Calculated properties

one-shot HSE06 on r2SCAN+rVV10 orbitals and geometries predicts that a substrate-free Hf0.5Zr0.5O2 film 3 cation layers thick, cut parallel to the (100) plane of the antipolar Pbca crystal (indices in the a, b, c = 10.0, 5.2, 5.1 Å setting, Hf/Zr alternating plane by plane, adsorbate-free) (remark: not checked against measurements; it may have no barrier to the lower form; only metastable) has a surface energy per unit area (mean of both faces) of 2.11 J/m^2 and a ΔE vs. bulk monoclinic (P21/c) of 1220.7 meV per cation.